First-principles data

Ti2CaSr2O7 (I4mm) (+2.25% biaxial strain in the (100) plane, other dimensions held) was studied in PBE, where its average distance from each atom to its closest neighbor equals 2.130 Å, its minimum first-shell distance around Ca equals 2.487 Å and its distance from Ca to its farthest first-shell neighbor equals 2.814 Å.